Simulation summary

r²SCAN+rVV10 gives DyICl<sub>2</sub> in Cmcm (temperature: 300) a κ<sub>L</sub>,c(300 K) from DFT (r2SCAN) + phonon BTE of 1.82 W m⁻¹ K⁻¹ and a relative increase in κ<sub>ph</sub> at T = 300 K with all elements monoisotopic (r²SCAN including dispersion forces) of 0.4 %. DFT-r2SCAN predicts that Sc<sub>2</sub>Si<sub>3</sub> in Fdd2 has a √⟨v_F²⟩ of 4.12 10⁵ m/s, an unscreened plasma frequency along a of 3.23 eV, an ω<sub>p</sub>,b of 2.45 eV and a plasma frequency ω<sub>p</sub> along c of 3.08 eV. r²SCAN+rVV10 gives Er<sub>3</sub>Au<sub>3</sub>Sb<sub>4</sub> in I-43d a bulk modulus K of 94 GPa. DFT-r2SCAN gives Ca<sub>2</sub>Rh<sub>3</sub>Ge in R-3m a √⟨v_F²⟩ of 5.04 10⁵ m/s, an unscreened plasma frequency along a of 3.75 eV, an ω<sub>p</sub>,b of 3.75 eV and a plasma frequency ω<sub>p</sub> along c of 5.00 eV. DFT-r2SCAN predicts that Ti<sub>4</sub>Rh<sub>3</sub> in I4/mmm has an enthalpy of formation of -0.7 eV per atom. r²SCAN with independent particles and HSE06's gap, at 589 nm predicts that alpha-Bi<sub>2</sub>O<sub>2</sub>(SeO<sub>3</sub>) has a Δn at 589 nm (for hν < direct E<sub>g</sub>) of 0.077 and a refractive index at 589 nm (for photon energies below the direct gap) of 2.18. DFT-HSE06 gives Hf<sub>2</sub>TiO<sub>6</sub> in P4<sub>2</sub>/mnm a volume of 12 Å3/atom. a fit to the RPA's screening (on r²SCAN's bands) predicts that Zn<sub>2</sub>TeSe in P-4m2 has a range-separation parameter of 1.20 Å⁻¹.